When As_Ge–V_Ge in Ge-I (at the measured lattice, charge -2, spin 1/2, about Cs symmetry, nucleus: Ge with 4 Ge at 2.45 to 2.46 Å, 4.28 Å from the atom with the most spin, mean of 2 alike) is calculated with r2SCAN on HSE06 geometries (remark: probably depends on the cell's size; sensitive to the k-mesh; the isotropic part lacks core polarization), the isotropic ⁷³Ge hyperfine coupling a is -4.91 MHz and the axial ⁷³Ge hyperfine coupling b (A∥ = a + 2b) is -1.23 MHz.
When Hf on Ge's site next to a vacancy of Ge in α-quartz GeO2 (P3121) (charge -1, spin 1/2, about C1 symmetry, nucleus: Ge with 4 O at 1.73 to 1.85 Å, 2.73 Å from the atom with the most spin) is calculated with DD-PBE0 on HSE06 geometries (remark: the isotropic part lacks core polarization), the isotropic ⁷³Ge hyperfine coupling a is 9.02 MHz and the axial ⁷³Ge hyperfine coupling b (A∥ = a + 2b) is 0.27 MHz.